1. β-Zr [Im-3m], without spin polarization: DFT-r2SCAN density 6.61 g/cm³, cohesive energy 5.56 eV per atom, DOS(EF) 1.69 per eV per atom [measured: Zr (hcp, P63/mmc): cohesive energy 146 kcal/mol (heat of sublimation); Zr (β (bcc), Im-3m): density 6.4 g/cm³ (high-temperature phase)]
2. CeOs2B2 [Fddd]: DFT-r2SCAN density 12.07 g/cm³, energy relative to competing phases -59 meV per atom, cohesive energy 7.05 eV per atom, DOS(EF) 0.89 per eV per atom
3. FePd [I41/amd]: DFT-r2SCAN density 9.79 g/cm³, energy relative to competing phases 53 meV per atom, cohesive energy 4.45 eV per atom, DOS(EF) 0.99 per eV per atom
4. Hf3Co4Si4 [Immm]: DFT-r2SCAN density 9.73 g/cm³, cohesive energy 5.89 eV per atom, DOS(EF) 0.44 per eV per atom
5. SrCo3O6 [C2/m]: r²SCAN+U density 5.03 g/cm³, energy relative to competing phases -22 meV per atom
6. LiV3O6 [Cm]: DFT-r2SCAN density 4.36 g/cm³, energy relative to competing phases 12 meV per atom, cohesive energy 5.89 eV per atom
7. NbSeCl3 [P2/c]: r²SCAN+D4 density 3.63 g/cm³, energy relative to competing phases -7 meV per atom
8. Eu2PO3N [C2/m]: r²SCAN+rVV10 density 7.10 g/cm³, energy relative to competing phases 31 meV per atom, cohesive energy 5.72 eV per atom
9. ZrN2 [I4/mcm]: DFT-r2SCAN density 6.57 g/cm³, energy relative to competing phases 458 meV per atom, cohesive energy 6.04 eV per atom, DOS(EF) 0.13 per eV per atom
10. GdPt8 [I4/mmm]: DFT-PBE density 19.07 g/cm³, energy relative to competing phases 82 meV per atom, cohesive energy 5.71 eV per atom, DOS(EF) 1.16 per eV per atom
11. BeNiF5 [P4/n]: DFT-r2SCAN density 3.84 g/cm³, energy relative to competing phases 73 meV per atom, cohesive energy 4.38 eV per atom
12. UGeTe [P4/nmm]: DFT-r2SCAN density 9.38 g/cm³, energy relative to competing phases 82 meV per atom, cohesive energy 4.58 eV per atom, DOS(EF) 0.90 per eV per atom [measured: UGeTe (tetragonal, I4/mmm): density 9.81 g/cm³ (X-ray density)]